First-principles data

Crystal; Symmetry; Case; Functional; Remark; Result
otherwise clean Ge(001)-2×1 under +1.5% in-plane strain; -; "reaction PH2* → PH* + H* (decomposition of an adsorbed fragment; the group's H moves to a surface Ge atom that is two bonds from its site, and its P atom bonds to a surface Ge atom that is two bonds from its site) at the two atoms of one dimer (Ge-PH2 and Ge-H), slab model with a 2.64 nm² lateral cell"; RPBE//r²SCAN+rVV10; not checked against measurements; reaction energy (to the product, at the best site found) 0.18 eV
Na:ZrO2 in the antipolar Pbca phase, 6.25 cation% Na, with compensating V_O on 4.69% of O sites; -; fully relaxed Zr30Na2O61 supercell, one special quasi-random structure; r²SCAN; not checked against measurements; energy relative to the polar Pca21 phase -22.1 meV per formula unit
IrAl; Pm-3m; Pd migration by the vacancy mechanism, on Ir's site, paired with a vacancy of Ir; PBEsol on r²SCAN geometries; "not checked against measurements; an upper bound; activation energies built on it missed their lab check"; "migration barrier (in all three dimensions) 4.65 eV; top of the highest hop in which the guest moves (above the lowest guest-vacancy pair) 2.94 eV"
an extra B atom in amorphous Ti37Al27C36; -; in one cell, at the most stable site, with nearby atoms C 1.53, C 1.68, Ti 2.23, Ti 2.32, Ti 2.38, Ti 2.40, Ti 2.41, Ti 2.54, Ti 2.66 Å away, without zero-point energy; RPBE on rescaled r²SCAN geometries; "not checked against measurements; a most stable site has a host atom moved to another place, and a lower one may have been missed; a learned potential made the glass"; solution energy at the most stable site (per atom, from α-rhombohedral B) -0.80 eV
α-cristobalite SiO2(101) with 4.9 single silanols per nm²; -; reaction O-H* + SiMe(NMe2)3 → O-SiMe(NMe2)2* + HNMe2 (first ligand exchange), 1.63 nm² cell; HSE06-D3(BJ)//r²SCAN+rVV10 with a ωB97M-V cluster correction; not checked against measurements; "adsorption energy before reaction (negative if bound) -1.07 eV; reaction energy (from the separated reactants to the separated products) -1.17 eV; reaction energy (from the separated reactants to the adsorbed products, before desorption) -1.50 eV; desorption energy of the gaseous product 0.33 eV"
P21/c monoclinic phase of Hf0.75Zr0.25O2 with Ba dopants at 6.25% of cation sites and charge-neutralizing O vacancies at 3.12% of sites; -; fully relaxed Hf23Zr7Ba2O62 supercell, one special quasi-random structure; r²SCAN; -; "mean static permittivity (at fixed strain) 18.9; lowest principal static permittivity (at fixed strain) 15.8; middle principal static permittivity (at fixed strain) 20.3; highest principal static permittivity (at fixed strain) 20.4"
gallium zinc oxide (amorphous, 2 Ga per 1 Zn); -; "O atom (bonded to 4 Ga; 2.92 Å from the defect) at an O vacancy holding two H (charge +2; as one H on metal and a hydroxyl; the missing O was bonded to 2 Ga and 1 Zn; nearest metals Ga at 1.8 Å, Ga at 1.9 Å, Zn at 3.2 Å, Ga at 3.4 Å and Ga at 3.5 Å)"; r²SCAN; "such values missed their lab check; a learned potential made the glass"; "quadrupole coupling C_Q of ¹⁷O -1.59 MHz; field-gradient asymmetry η 0.42"
surface reaction MoOCl3_ads → MoOCl2_ads + Cl_ads on Mo(110) with 10.7 × 10¹⁴ cm⁻² of preadsorbed CO; -; slab area 1.12 × 10⁻¹⁴ cm² per cell; optB88-vdW//rev-vdW-DF2; "the same calculation in rev-vdW-DF2 missed its lab check on clean surfaces' barriers; the saddle has no imaginary mode on a rigid slab; the top lies below the separated reactants or products"; "energy of the transition state relative to the gas-phase reactant -0.73 eV; energy of the transition state less that on the clean surface, both relative to the gas 4.37 eV"
reaction Ir(C2H4)2(acac)* → Ir(C2H4)2* + acac* on Ir(111) precovered with 11.2 Al per nm²; -; 1.61 nm² cell, acac: acetylacetonate; optB88-vdW//rev-vdW-DF2; "the same calculation in rev-vdW-DF2 missed its lab check on clean surfaces' barriers; the surface itself rearranges; an adsorbed state may be short-lived; the search may have missed a lower arrangement of the layer; DFT didn't follow the whole path"; activation barrier from the adsorbed reactant 0.47 eV
4H-SiC; -; complex of substitutional Ga on the Si site and substitutional Mg on the Si site, 4H crystal, complex on hexagonal (h) and cubic (k) silicon sites, Q = 0, electron spin 3/2, roughly Cs geometry; DD-PBE0 on HSE06 geometries; -; "net spin on all the C atoms 2.73 electrons; net spin on all the Ga atoms 0.01 electrons; net spin on all the Mg atoms 0.14 electrons; net spin on all the Si atoms 0.12 electrons"
gallium zinc oxide (amorphous, 1 Ga per 5 Zn); -; "Ga atom (with a share of the trapped electrons; neighbours O at 1.87, 1.90 and 1.94 Å; nearest metal Ga at 2.51 Å; 1.76 Å from the defect) at an O vacancy (charge 0; the missing O was bonded to 2 Ga and 1 Zn; nearest metals Ga at 1.6 Å, Ga at 1.8 Å, Zn at 2.5 Å, Zn at 3.0 Å and Zn at 3.4 Å)"; r²SCAN ΔSCF; "not checked against measurements; a learned potential made the glass"; core-level Ga 2p binding-energy shift (relative to its element's mean in the defect-free film) -0.24 eV
parallel bilayer of MoSi2N4 sliding from AbBcBbA BcCaCcB to AbBcBbA CaAbAaC stacking; -; -2% in-plane biaxial strain, sites labeled bottom to top, uppercase for anions and lowercase for cations; r²SCAN+rVV10; not checked against measurements; "peak interlayer shear stress 473 MPa; 2D elastic constant C11 of one layer 648.3 N/m; 2D elastic constant C12 of one layer 205.3 N/m"
clean palladium (111) surface; -; ordered monolayer of the amine C4H11N (R-NH2 → RNH2*, R = butyl), 5.09 molecules/nm², 1 per cell; optB88-vdW on rev-vdW-DF2 geometries; "not checked against measurements; r2SCAN+rVV10's magnetism here may be an artefact"; reaction energy per molecule (from the uncoated surface and the gas, negative if favourable) -1.23 eV
HfZrO4; Pc; F on O's site next to Sc on Hf's site, polar orthorhombic phase, Hf and Zr in alternate (001) planes, charge -1, spin 1/2, on the O site with 2 Hf and 1 Zr at a mean 2.11 Å, about C1 symmetry, nucleus: Hf with 7 O at 2.06 to 2.32 Å, 3.26 Å from the atom with the most spin; HSE06; -; "net spin on the atom (in its Voronoi cell) 0.080 electrons; net p spin on the atom (in its PAW sphere) 0.001 electrons; net d spin on the atom (in its PAW sphere) 0.068 electrons"
the reaction MoO2Br2* → MoOBr2* + O* on Si-terminated tetragonal MoSi2(112) precovered with 19.4 Mo per nm²; -; 1.24 nm² cell; rev-vdW-DF2; "this method missed its lab check on clean surfaces' barriers; the barrier may be far too high, as the path may not begin at the reactant's lowest pose"; energy of the transition state relative to the gas-phase reactant -6.54 eV
clean Si(001)-2×1, with its top layer of P; -; neutral Te atom on Si's site, 2.36 nm² cell; HSE06-D3(BJ)//r²SCAN+rVV10; r2SCAN+rVV10 missed its lab check; "segregation energy from the ninth atomic layer to the second atomic layer (negative if favourable) -1.26 eV; segregation energy from the ninth atomic layer to the third atomic layer (under a dimer row) (negative if favourable) -0.14 eV; segregation energy from the ninth atomic layer to the sixth atomic layer (negative if favourable) -0.03 eV"
clean AlN(10-10); -; "reaction H2O(g) → OH* + H* (dissociative adsorption; OH goes to the Al atom and H to the N atom) at two top atoms that face each other across a trough (bare Al and bare N), 1.23 nm² cell"; HSE06-D3(BJ)//r²SCAN+rVV10; not checked against measurements; reaction energy (from the separated reactants to the product) -2.79 eV
vitreous SnO2; -; one Kr atom, energetically preferred site in one glass model, centered 2 Å from the nearest atom of the unperturbed network, closest approach Kr–O at 2.74 Å; r²SCAN on r²SCAN+rVV10 geometries; "not checked against measurements; a learned potential made the glass; bonds of the glass change"; solution energy (from the free gas, negative if bound) 2.74 eV
Ru/Ag(111) (single adatom, B step, triangular microfacet); -; -; PBEsol; the adatom is metastable, as it's lower once it enters or rearranges the surface; energy at the step's foot relative to the terrace -1.021 eV
(Sr, Si)-codoped w-GaN with Sr on 25% and Si on 25% of cation sites; -; unstressed single-domain crystal, disorder represented by a single Ga24Sr12Si12N48 quasirandom cell; HSE06; "not checked against measurements; functionals disagree widely"; piezoelectric constant e33 -0.09 C/m²
N_O point defect close to the interface of amorphous HfO2 on amorphous In3GaZn2O8; -; interface 1, depth 6.4 Å into a-In3GaZn2O8, CN(Ga) = 1, CN(In) = 2, CN(Zn) = 1; r²SCAN; "one site in one model; shallow levels aren't counted; includes a wider rearrangement of the stack; a more oxidized form may be more stable; its depth differs with its charge"; "stable charge with the Fermi level at the VBM of amorphous In3GaZn2O8 5 e; stable charge with the Fermi level at the CBM of amorphous In3GaZn2O8 -1 e"
gallium zinc oxide (amorphous, 5 Ga per 1 Zn); -; "O atom (bonded to 1 Ga and 2 Zn; 3.19 Å from the defect) at interstitial H (charge +1; as a hydroxyl; nearest metals Ga at 2.3 Å, Ga at 2.4 Å, Ga at 2.7 Å, Ga at 2.9 Å and Ga at 3.0 Å)"; r²SCAN; "such values missed their lab check; a learned potential made the glass"; "quadrupole coupling C_Q of ¹⁷O 5.00 MHz; field-gradient asymmetry η 0.74"
θ-Al2O3; -; complex of substitutional Hf on the Al site and substitutional Hf on the Al site, lowest-energy structure taken separately for each charge; DD-r²SCAN; "the pair may not be bound; its two charges lie on unlike sites or axes; not checked against measurements"; "transition level above valence band (+2/+1) 5.93 eV; pressure coefficient of the transition level's height above the valence band (+2/+1) 3 meV/GPa; pressure coefficient of the transition level's depth below the conduction band (+2/+1) 42 meV/GPa"
Si3N4/Al0.25Ga0.75N (polar faces); -; "N atom (bonded to 4 Si at 1.73 to 1.97 Å; 3.0 Å from the defect's centre; 4.1 Å into the amorphous Si3N4 from the interface at the N face (000-1) of Al0.25Ga0.75N) at interstitial H (charge -1; 5.4 Å into the amorphous Si3N4 from the interface at the N face (000-1) of Al0.25Ga0.75N) in a stack"; PBEsol ΔSCF on HSE06 geometries; "atoms' shifts narrowly missed their lab check; one small model of the interface; includes a wider rearrangement of the stack"; "core-level N 1s binding-energy shift (relative to the same atom without the defect) 1.12 eV; initial-state part of the N 1s shift (relative to the same atom without the defect) 1.33 eV; final-state (screening) part of the N 1s shift (relative to the same atom without the defect) -0.21 eV"